r²SCAN on HSE06 geometries gives N on As's site next to a vacancy of Ga in zinc-blende GaAs (F-43m) (charge -1, spin 1, about Cs symmetry, nucleus: As with 4 Ga at 2.45 to 2.48 Å, 4.08 Å from the atom with the most spin, mean of 2 alike) (remark: the isotropic part lacks core polarization; in a test radical the isotropic part was over 25% off the all-electron value) a Fermi contact hyperfine constant of ⁷⁵As of 12.5 MHz and a b(⁷⁵As) (anisotropic hf term, A∥ = a + 2b) of 9.05 MHz.